Calculated properties

Fe on Ga's site next to Li on Ga's site in wurtzite GaN in P63mc (charge -1, spin 3, about Cs symmetry, nucleus: N with 3 Ga at 1.94 to 1.95 Å, 3.31 Å from the atom with the most spin) was studied in DD-PBE0 on HSE06 geometries (remark: a state with opposed spins is lower; not HSE06's ground state), where its ¹⁴N isotropic hyperfine coupling constant equals 4.32 MHz, its ¹⁴N dipolar HFCC A_dip (A∥ = A_iso + 2A_dip) equals 5.83 MHz, its ¹⁴N nuclear quadrupole coupling constant equals 4.07 MHz and its integrated spin magnetization in the atom's Voronoi volume equals 0.758 electrons.

N on O's site next to a vacancy of O in cubic Y2O3 in Ia-3 (charge 0, spin 1/2, about C1 symmetry, nucleus: N with 4 Y at 2.20 to 2.28 Å, part of the defect, 4.51 Å from the atom with the most spin) was studied in r2SCAN on HSE06 geometries (remark: in a test radical the isotropic part was over 25% off the all-electron value), where its ¹⁴N isotropic hyperfine coupling constant equals 4.42 MHz and its ¹⁴N dipolar HFCC A_dip (A∥ = A_iso + 2A_dip) equals 1.35 MHz.

Within HSE06, a substitutional Si impurity at the B site paired with the N vacancy in h-BN in P6_3/mmc (at the measured lattice, charge +1, spin 1/2, about C2 symmetry, nucleus: N with 3 B at 1.41 to 1.45 Å, 1.41 Å from the atom with the most spin, mean of 2 alike) is found to have a ¹⁴N isotropic hyperfine coupling constant of 13.5 MHz, a ¹⁴N dipolar HFCC A_dip (A∥ = A_iso + 2A_dip) of 2.45 MHz, a ¹⁴N nuclear quadrupole coupling constant of -0.30 MHz, a quadrupole asymmetry parameter of 0.10, an integrated spin magnetization in the atom's Voronoi volume of 0.030 electrons and a PAW-sphere s spin population of the atom of 0.004 electrons.

B on Al's site next to Y on Al's site in wurtzite AlN in P63mc (charge +1, spin 1/2, about Cs symmetry, nucleus: N with 3 Al at 1.91 to 1.94 Å and 1 Y at 2.96 Å, with the most spin) was studied in PBEsol on HSE06 geometries, where its ¹⁴N isotropic hyperfine coupling constant equals 18.0 MHz, its ¹⁴N dipolar HFCC A_dip (A∥ = A_iso + 2A_dip) equals 30.5 MHz, its ¹⁴N nuclear quadrupole coupling constant equals 4.59 MHz and its integrated spin magnetization in the atom's Voronoi volume equals 0.677 electrons.

C on Si's site next to Mg on Si's site in beta-Si3N4 in P63/m (charge -1, spin 1/2, about C1 symmetry, nucleus: N with 2 Si at 1.68 Å and 1 Mg at 1.97 Å, 2.59 Å from the atom with the most spin) was studied in PBEsol on HSE06 geometries, where its ¹⁴N isotropic hyperfine coupling constant equals 19.0 MHz, its ¹⁴N dipolar HFCC A_dip (A∥ = A_iso + 2A_dip) equals 14.0 MHz, its ¹⁴N nuclear quadrupole coupling constant equals -2.01 MHz and its integrated spin magnetization in the atom's Voronoi volume equals 0.281 electrons.

Within HSE06, N on O's site next to Nb on Hf's site in monoclinic HfO2 in P21/c (charge -1, spin 1/2, on the O site with 4 Hf at a mean 2.20 Å, about C1 symmetry, nucleus: N with 1 Nb at 2.12 Å and 3 Hf at 2.12 to 2.17 Å, part of the defect, 2.12 Å from the atom with the most spin) is found to have a ¹⁴N isotropic hyperfine coupling constant of -2.00 MHz, a ¹⁴N dipolar HFCC A_dip (A∥ = A_iso + 2A_dip) of 1.35 MHz, a ¹⁴N nuclear quadrupole coupling constant of -0.81 MHz, a quadrupole asymmetry parameter of 0.77, an integrated spin magnetization in the atom's Voronoi volume of 0.019 electrons and a PAW-sphere s spin population of the atom of -0.001 electrons.

C on N's site next to N on O's site in Si2N2O in Cmc21 (charge -1, spin 1/2, about C1 symmetry, nucleus: N with 2 Si at 1.62 Å, part of the defect, 2.76 Å from the atom with the most spin) was studied in PBEsol on HSE06 geometries, where its ¹⁴N isotropic hyperfine coupling constant equals 32.3 MHz, its ¹⁴N dipolar HFCC A_dip (A∥ = A_iso + 2A_dip) equals 6.51 MHz, its ¹⁴N nuclear quadrupole coupling constant equals 0.97 MHz and its integrated spin magnetization in the atom's Voronoi volume equals 0.146 electrons.